{"compound": "Mo", "space_group": "Im-3m", "system": "randomly placed Cl atoms on Mo sites, 3.0 per 100 lattice sites", "method": "PBEsol", "typical d_NN(Cl–Cl) [Å]": 5.06, "typical nearest-neighbor distance from Cl to Mo [Å]": 2.46, "typical d_NN(Mo–Mo) [Å]": 2.67}